Crystal	System	Theory	Remark	Initial-state In 1s binding-energy shift (relative to its element's mean in the defect-free film) [eV]	Initial-state In 1s binding-energy shift (relative to the same atom without the defect) [eV]
glassy InGaZnO4	In atom (bonded to 5 O; to 6 O without the defect; 2.54 Å from the defect) at an O vacancy (charge +2; the missing O was bonded to 3 In and 1 Ga; nearest metals In at 2.1 Å, Ga at 2.3 Å, In at 2.5 Å, In at 3.0 Å and Ga at 3.3 Å)	r2SCAN	not checked against measurements; a learned potential made the glass; includes a lasting rearrangement of the glass; without the cell's charged background, about 0.2 eV higher per unit of positive charge; with the core hole its sign may differ	0.23	0.50